Simulation summary

According to harmonic transition-state theory on RPBE//rev-vdW-DF2, H$_2$O* + Cl* → HCl* + OH* on Mo(111) (remark: freeing the products takes more than this barrier; a lower minimum lies just before the saddle; only an estimate, as no saddle converged; a reactant or product has no intact minimum) has a log10 of the forward rate constant in site⁻¹ s⁻¹ at 200 °C and unit coverages of 0.9, a log10 of the forward rate constant in site⁻¹ s⁻¹ at 300 °C and unit coverages of 3.1 and a log10 of the forward rate constant in site⁻¹ s⁻¹ at 400 °C and unit coverages of 4.7.

At the harmonic transition-state theory on rev-vdW-DF2 level, C$_2$H$_5$* → C$_2$H$_4$* + H* on Ru(10$\bar{1}$5) (remark: this method missed its lab check on barriers) shows a base-10 logarithm of the forward reaction rate constant in s⁻¹ at 200 °C of 12.9, a base-10 logarithm of the forward reaction rate constant in s⁻¹ at 300 °C of 12.9, a base-10 logarithm of the forward reaction rate constant in s⁻¹ at 400 °C of 13.0 and a log10 of the reverse rate coefficient in s⁻¹ per surface site at 300 °C, for unit coverages of the reacting species of 7.5.